Simulation summary

DFT (r2SCAN) predicts that Tb5ZrN6 [C2/m] (remark: 4f moments left out) has a magnetic moment per atom of 0.00 Bohr magnetons per atom.